a polar o-phase (Pca21) Hf₀.₅Zr₀.₅O₂ (111) film with 2 layers of metal ions and vacuum on both sides ((1×2) slab polarized along c, alternating planes of hafnium and zirconium, 1 O²⁻ per 91 Å² cell taken from the negative face and placed on the positive face) was studied in r²SCAN+rVV10 (remark: not checked against measurements; it may have no barrier to the lower form; only metastable), where its effective coordination number in cation layer 1, counted from the positively polarized surface equals 5.5 and its effective coordination number in cation layer 2, counted from the positively polarized surface equals 5.4.

Within r²SCAN+rVV10, a polar o-phase (Pca21) ZrO₂ (111) film with 5 layers of metal ions and vacuum on both sides (polar c axis, coverage of 1 NH₃ per 46 Å² on each face) (remark: not checked against measurements) is found to have an effective coordination number in cation layer 1, counted from the positively polarized surface of 5.8, an effective coordination number in cation layer 2, counted from the positively polarized surface of 6.6, an effective coordination number in cation layer 3, counted from the positively polarized surface of 6.5, an effective coordination number in cation layer 4, counted from the positively polarized surface of 6.5 and an effective coordination number in cation layer 5, counted from the positively polarized surface of 6.0.

a polar o-phase (Pca21) HfO₂ (001) film with 6 layers of metal ions and vacuum on both sides (polar axis ∥ c, biaxial strain ε = -3%, uncapped, P+ and P− faces as in the as-cut film) was studied in r²SCAN+rVV10 (remark: not checked against measurements; the film left that phase as it relaxed, and what it became depends on the search), where its effective coordination number in cation layer 1, counted from the positively polarized surface equals 5.0, its effective coordination number in cation layer 2, counted from the positively polarized surface equals 6.4, its effective coordination number in cation layer 3, counted from the positively polarized surface equals 6.4, its effective coordination number in cation layer 4, counted from the positively polarized surface equals 6.7, its effective coordination number in cation layer 5, counted from the positively polarized surface equals 6.4 and its effective coordination number in cation layer 6, counted from the positively polarized surface equals 4.9.